According to r²SCAN, CaNiGa3 (I4mm, No. 107) has a Ni 3d PDOS per atom integrated over occupied states of 8.9, an occupied Ni 3d band centre relative to E_F of -1.86 eV, a Ga 4s PDOS per atom integrated over occupied states of 1.2, an occupied Ga 4s band centre relative to E_F of -6.28 eV, a Ga 4p PDOS per atom integrated over occupied states of 2.4 and an occupied Ga 4p band centre relative to E_F of -3.11 eV. According to r²SCAN, Sb2O2Se (I4/mmm, No. 139) has an average QTAIM atomic volume of Sb of 16.9 Å^3, an average QTAIM atomic volume of O of 11.8 Å^3 and an average QTAIM atomic volume of Se of 27.4 Å^3. According to r²SCAN, V6CP2 (C2/m, No. 12) has a C46 of -0.3 GPa. According to r²SCAN, Ta5W (C2/m) has an imaginary part of the interband dielectric function at 3 eV of 17 and an imaginary part of the interband dielectric function at 5 eV of 15.